Calculated properties

Task: estimate the DFT-r2SCAN result for the Ca₂BiF₂(103) surface [I4/mmm, #139].
Answer: surface energy 0.57 J/m^2

Task: estimate the r²SCAN+rVV10 result for the AuSn₃Se₂(011̄1) surface [P3̄m1, #164].
Answer: surface energy 0.50 J/m^2

Q: What does r²SCAN+rVV10 give for the anti-K2NiF4-type Ba₄Bi₂O(001) surface?
A: The surface energy is 0.40 J/m^2.

Q: What does DFT-r2SCAN give for the Ni₂ZnP(210) surface [Pnma, #62] (without spin polarization)?
A: The surface energy is 1.42 J/m^2.

Task: estimate the DFT-r2SCAN result for the LuBiO₂(011̄5) surface [R3̄m, #166].
Answer: surface energy 0.81 J/m^2

Q: What does r²SCAN+rVV10 give for the Ra₃Sn₂S₇(110) surface [P2₁/c, #14]?
A: The surface energy is 0.53 J/m^2.

Task: estimate the r²SCAN+rVV10 result for the InGa₃(NO₂)₄(NO₃)₁₆(100) surface [I4̄, #82].
Answer: surface energy 0.23 J/m^2

Q: What does DFT-r2SCAN give for the HfTiB₄(112̄4) surface [P6/mmm, #191]?
A: The surface energy is 3.28 J/m^2.

Q: What does DFT-r2SCAN give for the LiSr₃Pd(001) surface [Pnma, #62]?
A: The surface energy is 0.36 J/m^2.

Q: What does DFT-r2SCAN give for the La₂ZnO₄(111) surface [P4₂/ncm, #138]?
A: The surface energy is 0.94 J/m^2.

Task: estimate the DFT-r2SCAN result for the La₃Pd₄Zn₄(114) surface [Immm, #71].
Answer: surface energy 1.02 J/m^2

Q: What does DFT-r2SCAN give for the (001) surface of CsBi5S8 [C2/m] (remark: perhaps lowered by a distortion)?
A: The surface energy is 0.21 J/m^2.

Q: What does DFT-r2SCAN give for the Mg₂GaSbN₄(210) surface [Pc, #7] (remark: may be polar)?
A: The surface energy is 1.85 J/m^2.

Q: What does DFT-r2SCAN give for the La₂Pd₄Al₃(150) surface [Cmce, #64]?
A: The surface energy is 1.16 J/m^2.

Q: What does r²SCAN+U give for the (10-14) surface of LuZnFeO4 [R3m]?
A: The surface energy is 1.34 J/m^2.

Task: estimate the DFT-r2SCAN result for the Ba₂BiNbO₆(112̄0) surface [R3̄, #148] (remark: may be polar).
Answer: surface energy 1.10 J/m^2